DFT results

Crystal	Symmetry	Functional	Cell volume per atom [Å^3/atom]
GeSiO4	P-421m, no. 113	DFT-PBEsol	8.6
Ag3Ca3AsP2	P-62m, no. 189	AM05	19.7
In4GaAs5	Imm2	DFT (LDA)	26.5
ZnGaAlO4	Imma	SevenNet-l3i5 (machine-learned potential)	10.3